Calculated properties

1. Y4P3Se [I4/mmm]: DFT-r2SCAN net magnetic moment μ 0.00 μB/atom
2. SrAlAs [Pnma]: DFT-r2SCAN net magnetic moment μ 0.00 μB/atom
3. MnMo2Se4 [C2/m]: r²SCAN+rVV10 net magnetic moment μ 0.00 μB/atom
4. GeSeS [P21/c, monoclinic]: HSE06+D3 net magnetic moment μ 0.00 μB/atom
5. Bi3SbTe6 [R-3m, rhombohedral]: HSE06+D3 net magnetic moment μ 0.00 μB/atom
6. LaGe3 [Cmcm, orthorhombic]: r²SCAN+rVV10 net magnetic moment μ 0.00 μB/atom
7. Ti15VS32 [R-3m]: r²SCANh (remark: the magnetic order is undecided) net magnetic moment μ 0.02 μB/atom
8. NdCu4Ag [F-43m, cubic]: DFT-r2SCAN (remark: 4f moments left out) net magnetic moment μ 0.00 μB/atom
9. cubic vacancy-ordered double perovskite Rb2SnI6: DFT-r2SCAN net magnetic moment μ 0.00 μB/atom
10. Al5As3S3 [Cm]: r²SCAN+rVV10 net magnetic moment μ 0.00 μB/atom
11. Hf2Sn2C [P-3m1, trigonal]: DFT-r2SCAN (remark: the magnetic order is undecided) net magnetic moment μ 0.07 μB/atom
12. Cd15AuO8Te8 [P1, triclinic]: DFT-r2SCAN net magnetic moment μ 0.00 μB/atom